crystal; space group; case; method; remark; m_loc(Ti), q = +3, PAW-sphere projection [μ_B]; m_loc(Ti), q = -3, PAW-sphere projection [μ_B]
stibnite Sb2S3; Pnma, no. 62; Ti in an interstitial position; r2SCAN+rVV10; "the spin is unsure; a lower state may be missing; this charge state isn't settled"; 0.80; 0.72